DFT results

Compound; Space group; Functional; Result
ScIn2AuO6; P-1, triclinic; GGA-PBEsol; "transverse speed of sound in a polycrystal 2.750 km/s; elastic Debye temperature 401.0 K"
HgPb2I3Cl; Cm; HISS; calculated band gap 2.92 eV
Mo3N2; R-3m, rhombohedral; LDA (VWN); calculated band gap 0.00 eV
ScPt5P; P4/mmm, tetragonal; PET-OMat-S (machine-learned potential); lowest optical phonon at the zone centre (negative if imaginary) 71.07 cm⁻¹